formula  symmetry  method  result
RhGaNiO4  P4122, No. 91  r2SCAN+U  magnitude of e²qQ/h at the Ga site 8.92 MHz; highest nuclear quadrupole resonance frequency of gallium 4.97 MHz; principal component of the electric field gradient at the rhodium site -1.43 ×10²¹ V/m²; Rh quadrupolar asymmetry parameter η_Q 0.90
AlGaAu2Ba  I-4m2, No. 119  r2SCAN  magnitude of e²qQ/h at the Ga site 7.61 MHz; highest nuclear quadrupole resonance frequency of gallium 3.81 MHz; principal component of the electric field gradient at the aluminum site -1.01 ×10²¹ V/m²; Al quadrupolar asymmetry parameter η_Q 0.00; magnitude of e²qQ/h at the Al site 3.58 MHz; highest nuclear quadrupole resonance frequency of aluminum 1.07 MHz
KRbSiSe3  C2/m, No. 12  r2SCAN+rVV10  magnitude of e²qQ/h at the K site 1.33 MHz; highest nuclear quadrupole resonance frequency of potassium 0.720 MHz; principal component of the electric field gradient at the silicon site -3.16 ×10²¹ V/m²; Si quadrupolar asymmetry parameter η_Q 0.68
barytocalcite BaCaC2O6  -  r2SCAN  magnitude of e²qQ/h at the Ca site 0.982 MHz; highest nuclear quadrupole resonance frequency of calcium 0.208 MHz
Ga4Au3CuLa2  P-4m2, No. 115  r2SCAN  magnitude of e²qQ/h at the Cu site 2.05 MHz; highest nuclear quadrupole resonance frequency of copper 1.02 MHz
NbMnSe4  P2/m, No. 10  r2SCAN+rVV10  magnitude of e²qQ/h at the Nb site 42.8 MHz; highest nuclear quadrupole resonance frequency of niobium 7.04 MHz
MnMgLa2O6  C2/m, No. 12  r2SCAN+U  magnitude of e²qQ/h at the Mg site 0.900 MHz; highest nuclear quadrupole resonance frequency of magnesium 0.252 MHz; principal component of the electric field gradient at the manganese site -0.33 ×10²¹ V/m²; Mn quadrupolar asymmetry parameter η_Q 0.73; magnitude of e²qQ/h at the Mn site 2.66 MHz; highest nuclear quadrupole resonance frequency of manganese 0.736 MHz
TiPdZn  Ama2  r2SCAN  magnitude of e²qQ/h at the Pd site 38.1 MHz; highest nuclear quadrupole resonance frequency of palladium 11.4 MHz; principal component of the electric field gradient at the zinc site -1.20 ×10²¹ V/m²; Zn quadrupolar asymmetry parameter η_Q 0.23; magnitude of e²qQ/h at the Zn site 3.54 MHz; highest nuclear quadrupole resonance frequency of zinc 1.05 MHz
Bi2Pd8Zr  P-1, No. 2  r2SCAN  magnitude of e²qQ/h at the Bi site 177 MHz; highest nuclear quadrupole resonance frequency of bismuth 29.3 MHz
SrBaS2  R3m, No. 160  r2SCAN+rVV10  magnitude of e²qQ/h at the Sr site 4.65 MHz; highest nuclear quadrupole resonance frequency of strontium 0.774 MHz
CoGe  Pnma, No. 62  r2SCAN  magnitude of e²qQ/h at the Ge site 39.8 MHz; highest nuclear quadrupole resonance frequency of germanium 6.52 MHz
In2Co2La2C  C2/m, No. 12  r2SCAN  magnitude of e²qQ/h at the Co site 34.1 MHz; highest nuclear quadrupole resonance frequency of cobalt 7.09 MHz; principal component of the electric field gradient at the indium site -11.7 ×10²¹ V/m²; In quadrupolar asymmetry parameter η_Q 0.90; magnitude of e²qQ/h at the In site 218 MHz; highest nuclear quadrupole resonance frequency of indium 33.9 MHz
AlPd5Ti  P4/mmm, No. 123  r2SCAN  magnitude of e²qQ/h at the Al site 1.47 MHz; highest nuclear quadrupole resonance frequency of aluminum 0.441 MHz
BiNa2AsTe4  P2/m, No. 10  r2SCAN+rVV10  magnitude of e²qQ/h at the As site 9.81 MHz; highest nuclear quadrupole resonance frequency of arsenic 4.92 MHz
Mg8InBi6  R-3  r2SCAN+rVV10  magnitude of e²qQ/h at the Bi site 145 MHz; highest nuclear quadrupole resonance frequency of bismuth 22.9 MHz
NiKIO6  P312, No. 149  r2SCAN  magnitude of e²qQ/h at the Ni site 5.89 MHz; highest nuclear quadrupole resonance frequency of nickel 2.95 MHz; principal component of the electric field gradient at the iodine site 3.79 ×10²¹ V/m²; I quadrupolar asymmetry parameter η_Q 0.00; magnitude of e²qQ/h at the I site 63.1 MHz; highest nuclear quadrupole resonance frequency of iodine 18.9 MHz
GdRbSiS4  Pnma, No. 62  r2SCAN+rVV10  magnitude of e²qQ/h at the Gd site 386 MHz; highest nuclear quadrupole resonance frequency of gadolinium 217 MHz; principal component of the electric field gradient at the silicon site -1.06 ×10²¹ V/m²; Si quadrupolar asymmetry parameter η_Q 0.32
AlCa2Si2  P4/mbm, No. 127  r2SCAN  magnitude of e²qQ/h at the Al site 2.30 MHz; highest nuclear quadrupole resonance frequency of aluminum 0.690 MHz; principal component of the electric field gradient at the silicon site -4.04 ×10²¹ V/m²; Si quadrupolar asymmetry parameter η_Q 0.16
Zn7PdCa2  P-4m2, No. 115  r2SCAN  magnitude of e²qQ/h at the Pd site 16.0 MHz; highest nuclear quadrupole resonance frequency of palladium 4.79 MHz
Au6Ti2Zr  C2/m, No. 12  r2SCAN  magnitude of e²qQ/h at the Ti site 9.27 MHz; highest nuclear quadrupole resonance frequency of titanium 1.77 MHz
GaPtScGe  C2/m, No. 12  r2SCAN  magnitude of e²qQ/h at the Ga site 10.2 MHz; highest nuclear quadrupole resonance frequency of gallium 5.85 MHz; principal component of the electric field gradient at the germanium site 5.79 ×10²¹ V/m²; Ge quadrupolar asymmetry parameter η_Q 0.65; magnitude of e²qQ/h at the Ge site 27.4 MHz; highest nuclear quadrupole resonance frequency of germanium 4.41 MHz
Mg2NiPt  I4/mmm  r2SCAN  magnitude of e²qQ/h at the Ni site 3.14 MHz; highest nuclear quadrupole resonance frequency of nickel 1.57 MHz
AlScCa2O  P4/mmm, No. 123  r2SCAN  magnitude of e²qQ/h at the Sc site 15.1 MHz; highest nuclear quadrupole resonance frequency of scandium 3.23 MHz; principal component of the electric field gradient at the aluminum site -0.94 ×10²¹ V/m²; Al quadrupolar asymmetry parameter η_Q 0.00; magnitude of e²qQ/h at the Al site 3.33 MHz; highest nuclear quadrupole resonance frequency of aluminum 0.999 MHz
NbTiO4  Cmmm, No. 65  r2SCAN+U  magnitude of e²qQ/h at the Nb site 12.5 MHz; highest nuclear quadrupole resonance frequency of niobium 2.00 MHz